The reaction Ta(NMe2)5 → Ta(NMe2)4* + NMe2* (Ta(NMe2)5 = pentakis(dimethylamido)tantalum) at a full inhibitor layer of acetic acid (bound by AcOH → C2H3O2* + ½ H2; 7.6 per nm²) on bare Ru(0001) slab (1.57 nm² cell, gas at 10 Pa) was studied in transition-state theory on optB88-vdW//r2SCAN+rVV10 (remark: not checked against measurements; a surface atom is drawn up, over an unknown barrier; from a constrained structure, not a true saddle; its electronic state is in doubt; the final products' energy is unknown; the top may be a constrained point on the way into the layer; with estimated vibrations), where its log10 of net reaction events per site per second at 150 °C, disregarding competing reactions equals -62.4, its log10 of net reaction events per site per second at 250 °C, disregarding competing reactions equals -51.7 and its log10 of net reaction events per site per second at 350 °C, disregarding competing reactions equals -44.4. Within transition-state theory on optB88-vdW//r2SCAN+rVV10, the reaction MoCp2H2 → C10H11Mo* + H* (by C-H scission; MoCp2H2 = bis(cyclopentadienyl)dihydridomolybdenum) on bare Cu(111) slab (0.88 nm² cell, gas at 10 Pa) (remark: r2SCAN+rVV10 missed its lab check on sticking probabilities; assumes that the H is carried off; with estimated vibrations) is found to have a log10 of net reaction events per site per second at 150 °C, disregarding competing reactions of 2.8, a log10 of net reaction events per site per second at 250 °C, disregarding competing reactions of 3.0, a log10 of net reaction events per site per second at 350 °C, disregarding competing reactions of 2.5 and a log10 of net reaction events per site per second at 450 °C, disregarding competing reactions of 2.1. The reaction O-H* + HfCp2Cl2 → O-Hf(C5H5)2Cl* + HCl (HfCp2Cl2 = dichlorobis(cyclopentadienyl)hafnium) at a full inhibitor layer of acetylacetone (enol) (bound by Hacac + OH* → C5H7O2* + H2O; 3.3 per nm²), less one molecule per cell, on amorphous HfO2 surface bearing 6.7 OH groups per nm² (1.19 nm² cell, gas at 10 Pa) was studied in transition-state theory on HSE06-D3(BJ)//r2SCAN+rVV10 (remark: not checked against measurements; a higher saddle may lie on the way; a spectator ligand has slipped on or left its metal; from a constrained structure, not a true saddle; one patch of a glass that a learned potential made; the true top may be higher; with estimated vibrations), where its log10 of net reaction events per site per second at 150 °C, disregarding competing reactions equals -29.9, its log10 of net reaction events per site per second at 250 °C, disregarding competing reactions equals -24.3 and its log10 of net reaction events per site per second at 350 °C, disregarding competing reactions equals -20.4. The reaction HfI4 → HfI3* + I* at a full inhibitor layer of acetic acid (bound by AcOH → C2H3O2* + ½ H2; 7.4 per nm²) on bare W(110) slab (1.48 nm² cell, gas at 10 Pa) was studied in transition-state theory on r2SCAN+rVV10 (remark: not checked against measurements; from a constrained structure, not a true saddle; the final products' energy is unknown; with estimated vibrations), where its log10 of net reaction events per site per second at 150 °C, disregarding competing reactions equals -45.3, its log10 of net reaction events per site per second at 250 °C, disregarding competing reactions equals -37.0 and its log10 of net reaction events per site per second at 350 °C, disregarding competing reactions equals -31.4. The reaction O-[C4H12NSi]* + HfCl4 → O-HfCl3* + [C4H12NSi]Cl at a full inhibitor layer of bis(dimethylamino)dimethylsilane (bound by SiMe2(NMe2)2 + H* → SiC4H12N* + C2H7N; 2.0 per nm²) on (0001) surface of β-Si3N4 with 6.0 OH and 6.0 NH groups per square nanometre (1.50 nm² cell, gas at 10 Pa) was studied in transition-state theory on rev-vdW-DF2//r2SCAN+rVV10 (remark: not checked against measurements; the slab has a lower form; with estimated vibrations), where its log10 of net reaction events per site per second at 150 °C, disregarding competing reactions equals -22.0, its log10 of net reaction events per site per second at 250 °C, disregarding competing reactions equals -18.0 and its log10 of net reaction events per site per second at 350 °C, disregarding competing reactions equals -15.3. Within transition-state theory on optB88-vdW//r2SCAN+rVV10, the reaction Mo(PhEt)2 → Mo(PhEt)* + PhEt* (Mo(PhEt)2 = bis(ethylbenzene)molybdenum) at a full inhibitor layer of butanethiol (bound by BuSH → C4H9S* + ½ H2; 5.9 per nm²), less one molecule per cell, on bare Mo(110) slab (1.54 nm² cell, gas at 10 Pa) (remark: not checked against measurements; a structure isn't fully relaxed; from a constrained structure, not a true saddle; the final products' energy is unknown; the inhibitors move aside, over an unknown barrier; with estimated vibrations) is found to have a log10 of net reaction events per site per second at 150 °C, disregarding competing reactions of -95.1, a log10 of net reaction events per site per second at 250 °C, disregarding competing reactions of -77.1 and a log10 of net reaction events per site per second at 350 °C, disregarding competing reactions of -64.9. Within transition-state theory on r2SCAN+rVV10, the reaction MoCl5 → MoCl4* + Cl* at a full inhibitor layer of 3-hexyne (bound by hexyne + H* → C6H11*; 2.7 per nm²) on a-MoO3 surface (4.1 OH nm⁻²) representing the native oxide of molybdenum (1.46 nm² cell, gas at 10 Pa) (remark: not checked against measurements; a product has no bond to the surface, and might desorb; a surface atom is drawn up, over an unknown barrier; an unconfirmed saddle; may be too low, as electrons probably enter the slab's coarsely sampled conduction band; one patch of a glass that a learned potential made; the product can fall back, so it assumes a further step that takes 1 s; with estimated vibrations) is found to have a log10 of net reaction events per site per second at 250 °C, disregarding competing reactions of 0.7, a log10 of net reaction events per site per second at 400 °C, disregarding competing reactions of -2.7 and a log10 of net reaction events per site per second at 550 °C, disregarding competing reactions of -4.8. The reaction O-H* + ZrCp(NMe2)3 → O-Zr(C5H5)(NMe2)2* + HNMe2 (with further changes of bonds; ZrCp(NMe2)3 = (cyclopentadienyl)tris(dimethylamido)zirconium) on amorphous SiO2 with 4.1 OH per nm² (1.45 nm² cell, gas at 10 Pa) was studied in transition-state theory on r2SCAN+rVV10 (remark: this method missed its lab check on sticking probabilities; an upper limit; no saddle was found; one patch of a glass that a learned potential made; other bonds change too; the slab has a lower form), where its log10 of net reaction events per site per second at 150 °C, disregarding competing reactions equals 4.2, its log10 of net reaction events per site per second at 250 °C, disregarding competing reactions equals 4.1, its log10 of net reaction events per site per second at 350 °C, disregarding competing reactions equals 4.1 and its log10 of net reaction events per site per second at 450 °C, disregarding competing reactions equals 4.1. The reaction O-[C4H12NSi]* + WF6 → O-WF5* + [C4H12NSi]F at a full inhibitor layer of bis(dimethylamino)dimethylsilane (bound by SiMe2(NMe2)2 + H* → SiC4H12N* + C2H7N; 1.8 per nm²) on amorphous Al2O3 surface bearing 7.2 OH groups per nm² (1.11 nm² cell, gas at 10 Pa) was studied in transition-state theory on optB88-vdW//r2SCAN+rVV10 (remark: not checked against measurements; an unconfirmed saddle; one patch of a glass that a learned potential made; the slab has a lower form; with estimated vibrations), where its log10 of net reaction events per site per second at 250 °C, disregarding competing reactions equals -9.4, its log10 of net reaction events per site per second at 400 °C, disregarding competing reactions equals -7.3 and its log10 of net reaction events per site per second at 550 °C, disregarding competing reactions equals -5.9. The reaction RuCp2 → C10H9Ru* + H* (by C-H scission, with the H going to the surface's N; RuCp2 = bis(cyclopentadienyl)ruthenium) at a full inhibitor layer of acetic acid (bound by AcOH → C2H3O2* + ½ H2; 5.6 per nm²) on clean TiN(100) surface (1.78 nm² cell, gas at 10 Pa) was studied in transition-state theory on rev-vdW-DF2//r2SCAN+rVV10 (remark: not checked against measurements; a higher saddle may lie on the way; a product has no bond to the surface, and might desorb; the product can fall back, so it assumes a further step that takes 1 s; with estimated vibrations), where its log10 of net reaction events per site per second at 150 °C, disregarding competing reactions equals -41.2, its log10 of net reaction events per site per second at 250 °C, disregarding competing reactions equals -35.6 and its log10 of net reaction events per site per second at 350 °C, disregarding competing reactions equals -31.8. Within transition-state theory on rev-vdW-DF2//r2SCAN+rVV10, the reaction SiMe3(NMe2) → SiMe3* + NMe2* (with further changes of bonds; SiMe3(NMe2) = (dimethylamino)trimethylsilane) on native copper oxide modeled as Cu2O(100) with 5.6 bridging OH nm⁻² (1.43 nm² cell, gas at 10 Pa) (remark: this method missed its lab check on sticking probabilities; other bonds change too; with estimated vibrations) is found to have a log10 of net reaction events per site per second at 150 °C, disregarding competing reactions of -11.7, a log10 of net reaction events per site per second at 250 °C, disregarding competing reactions of -9.8, a log10 of net reaction events per site per second at 350 °C, disregarding competing reactions of -8.5 and a log10 of net reaction events per site per second at 450 °C, disregarding competing reactions of -7.7. The reaction O-H* + Hf(NMe2)4 → O-Hf(NMe2)3* + HNMe2 (Hf(NMe2)4 = tetrakis(dimethylamido)hafnium) at a full inhibitor layer of 3-hexyne (bound by hexyne + H* → C6H11*; 2.7 per nm²), less one molecule per cell, on amorphous TiO2 surface bearing 4.1 OH groups per nm² (1.46 nm² cell, gas at 10 Pa) was studied in transition-state theory on rev-vdW-DF2//r2SCAN+rVV10 (remark: not checked against measurements; from a constrained structure, not a true saddle; one patch of a glass that a learned potential made; the separated products may be too high; the top may be a constrained point on the way into the layer; with estimated vibrations), where its log10 of net reaction events per site per second at 150 °C, disregarding competing reactions equals -1.7, its log10 of net reaction events per site per second at 250 °C, disregarding competing reactions equals -2.0 and its log10 of net reaction events per site per second at 350 °C, disregarding competing reactions equals -2.2.